Within r2SCAN+rVV10, CaLa₂Bi₂ (space group No. 127) is found to have a cell volume per atom of 33.8 Å3/atom.
Ga₁₁O₁₅N (space group No. 1) was studied in r2SCAN meta-GGA, where its calculated density equals 6.07 g/cm³, its E_compound − E_competing phases equals 43 meV atom⁻¹ and its cohesive energy per atom equals 4.85 eV atom⁻¹.
Within HSE06 hybrid DFT, Sc₃Al₅O₁₂ (space group No. 230) is found to have a computed direct band gap of 5.90 eV, a calculated density of 3.87 g/cm³ and an E_compound − E_competing phases of 32 meV atom⁻¹.
Ti3Sn2O10 (space group P-421m) was studied in HSE06 hybrid DFT, where its computed energy band gap equals 3.54 eV.
Within DFT-LDA, HfMnSb2 (space group P-3m1) (compare: elements) is found to have a volume V calculated within the local density approximation (LDA) of 20.39 Å3/atom, an E_f (LDA) of -0.189 eV atom⁻¹ and a largest magnetic moment on any atom from DFT-LDA of 2.54 μB.
The (11-20) surface of Rh3Cu2Sb (space group P-62m) was studied in r2SCAN+rVV10, where its surface energy γ equals 1.95 J m-2.
zirconium monobromide (ZrBr) (space group No. 225) (no spin) was studied in r2SCAN meta-GGA, where its formation energy per atom equals 0.05 eV atom⁻¹.
KCu3Se2 (space group C2/m) was studied in r2SCAN meta-GGA, where its formation energy per atom equals -0.52 eV atom⁻¹.